bare Ru(0001), reaction Ta(NMe2)5 → C10H29N5Ta* + H* (by C-H scission; Ta(NMe2)5 = pentakis(dimethylamido)tantalum) at a full inhibitor layer of acetic acid (bound by AcOH → C2H3O2* + ½ H2; 7.6 per nm²), less one molecule per cell,, 1.57 nm² cell by r2SCAN+rVV10 (remark: not checked against measurements; a product has no bond to the surface, and might desorb) -> adsorbed-product state energy with respect to the isolated reactants 0.20 eV
surface reaction MoOCl4(ads) + B(ads) → MoOCl3(ads) + BCl(ads) on Mo(110) bearing 23.2 preadsorbed B per nm², surface cell area 1.12 nm² by optB88-vdW//rev-vdW-DF2 (remark: this method puts whole depositions too far uphill; an adsorbed state may be short-lived) -> energy change of the surface reaction, each species adsorbed on its own -1.47 eV
amorphous SiO2 with 4.1×10¹⁴ OH/cm², reaction O-H* + MoOCl4 → O-MoOCl3* + HCl, 1.45 nm² supercell by r2SCAN+rVV10 (remark: not checked against measurements; one patch of a glass that a learned potential made; the slab has a lower form) -> adsorbed-product state energy with respect to the isolated reactants -0.47 eV, ΔE_r for non-interacting reactants going to non-interacting products 0.03 eV, net reaction energy with reactants and products at infinite separation and the surface annealed -0.50 eV, energy required to desorb the gaseous product 0.50 eV
cyclo[CCCH2CH2CCHCH2CH]* + O* → cyclo[CCCH2CH2CCCH2CH]* + OH* on Ir(111) by RPBE//rev-vdW-DF2 (remark: not checked against measurements) -> energy change of the surface reaction, each species adsorbed on its own 0.16 eV